{"formula": "bare Ru(0001)", "case": "reaction IiPr → C9H15N2* + H* (by C-H scission; IiPr = 1,3-diisopropylimidazol-2-ylidene), 1.01 nm² cell", "xc": "RPBE//r2SCAN+rVV10", "remark": "not checked against measurements", "annealed-surface reaction energy, separated reactants to adsorbed products [eV]": 0.00}
{"formula": "bond-breaking step BH3* → BH2* + H* on chlorine-precovered rhodium (111), 4.0 Cl nm⁻²", "case": "A = 1.01 nm²", "xc": "optB88-vdW//rev-vdW-DF2", "remark": "not checked against measurements", "energy change of the surface reaction, each species adsorbed on its own [eV]": 0.01}
{"formula": "surface reaction CH3O_ads → CH3_ads + O_ads on NiSi(010) terminated by both Ni and Si atoms (axis convention b < a < c)", "xc": "RPBE//rev-vdW-DF2", "remark": "not checked against measurements", "energy change of the surface reaction, each species adsorbed on its own [eV]": -1.17}
{"formula": "Si(111), with one F on each top Si atom", "case": "etch step (*Si)SiF3 + F2(g) → *SiF + SiF4(g) (F2 breaking the last Si-Si back bond; once the site has reacted with 2 F2), 1.15 nm² cell", "xc": "r2SCAN+rVV10", "remark": "not checked against measurements; an adsorbed atom starts beneath the surface; other bonds change too", "reaction energy from the separated reactants to the adsorbed products, before desorption [eV]": -7.29}
{"formula": "cyclo[C(CHCH)CHCHCHCHCH]* + O* → cyclo[C(CHCH)CCHCHCHCH]* + OH* on Mo(321)", "xc": "r2SCAN+rVV10//rev-vdW-DF2", "remark": "not checked against measurements", "energy change of the surface reaction, each species adsorbed on its own [eV]": 0.65}
{"formula": "amorphous Si3N4 with 4.3 NH2 and 4.3 NH per nm²", "case": "reaction HCOOH → O2CH* + H* (by O-H scission, opening one of the surface's Si-N bonds), 1.16 nm² cell", "xc": "optB88-vdW//r2SCAN+rVV10", "remark": "not checked against measurements; its edge-sharing tetrahedra may be unusually reactive; one patch of a glass that a learned potential made; the slab has a lower form", "reaction energy from the separated reactants to the adsorbed products [eV]": -0.95}
{"formula": "H–P bond scission of PH* to H* + P* over the Al/Co termination of CoAl(110)", "xc": "RPBE//rev-vdW-DF2", "remark": "not checked against measurements", "energy change of the surface reaction, each species adsorbed on its own [eV]": -0.67}
{"formula": "bond scission of adsorbed WHBr that gives WBr* and H* on tungsten (110)", "xc": "r2SCAN+rVV10//rev-vdW-DF2", "remark": "this method puts whole depositions too far uphill", "energy change of the surface reaction, each species adsorbed on its own [eV]": 0.09}